DFT results

RPBE on rescaled r2SCAN geometries run on Cu [Fm-3m], O trapped at a vacancy, O next to 4 Cu, including the vacancy's formation, O taken from H2O with release of H2 (remark: not checked against measurements) finished: solution energy (without zero-point energy) = 2.99 eV, solution energy (with zero-point energy from r2SCAN) = 2.75 eV
r2SCAN run on titanium monoaluminide [P4/mmm, tetragonal], one B atom captured by the Ti monovacancy, vacancy creation plus B insertion beside 4 Ti and 8 Al, B2H6 dissociating to supply B and give off H2, removed Ti at the pure element's chemical potential (remark: not checked against measurements; run without spin, though r2SCAN would give the crystal moments) finished: solution energy (without zero-point energy) = 2.04 eV
RPBE on r2SCAN geometries run on nickel monosilicide [Pnma, orthorhombic], Mn_Ni defect (remark: not checked against measurements) finished: solution energy (against bulk Mn and bulk Ni) = 0.39 eV
r2SCAN on r2SCAN+rVV10 geometries run on hydrogenated amorphous silicon, with 10% H (modelled as H12Si108), one HF molecule, at one cell's lowest site, centred 2.89 Å from the nearest atom of the undisturbed glass, closest contact H to Si 2.28 Å (remark: not checked against measurements; a learned potential made the glass; for the intact gas, which may also react with the glass) finished: solution energy (from the free gas, negative if bound) = -0.08 eV
r2SCAN run on Al3Sc [Pm-3m], interstitial B, most stable site, B next to 4 Al and 2 Sc, B taken from α-rhombohedral B (remark: not checked against measurements) finished: solution energy (without zero-point energy) = 1.55 eV
PBEsol on r2SCAN geometries run on moly disilicide [I4/mmm, tetragonal], Zn_Si defect, rich conditions defined by equilibrium with the elemental solids or by vacancy formation energies falling to zero, other intermetallic or compound phases disregarded (remark: not checked against measurements; may not be converged with the cell's size) finished: solution energy (Mo-rich, Zn from bulk Zn) = 0.18 eV, solution energy (Si-rich, Zn from bulk Zn) = 1.08 eV
r2SCAN on r2SCAN+rVV10 geometries run on low-density non-crystalline SiO2, one Xe atom, site of lowest insertion energy in one supercell, nearest atom of the unperturbed glass 3.59 Å from its center, tightest contact Xe–O 3.61 Å (remark: not checked against measurements; the glass is a bond-switching model) finished: solution energy (from the free gas, negative if bound) = -0.11 eV
PBEsol on r2SCAN geometries run on tungsten silicide [I4/mmm, tetragonal], Ni_Si defect, rich conditions defined by equilibrium with the elemental solids or by vacancy formation energies falling to zero, other intermetallic or compound phases disregarded (remark: not checked against measurements; may not be converged with the cell's size) finished: solution energy (W-rich, Ni from bulk Ni) = 0.55 eV, solution energy (Si-rich, Ni from bulk Ni) = 1.22 eV